Simulation summary

We ran DFT-r2SCAN on Pb2ZnSe2Te (P-3m1, no. 164) (cell parameters taken from Pb2CdSe2Te) and found that its average nearest-neighbour interatomic distance is 3.010 angstrom and its mean Zn-site bond distance (CN = 6) is 2.854 angstrom.
We ran SevenNet-l3i5 (machine-learned potential) on zinc-blende SiGe (F-43m) (+1.5% uniaxial strain along [110]) and found that its lowest optical-branch frequency at the BZ center (negative for an imaginary mode) is 330.9 1/cm.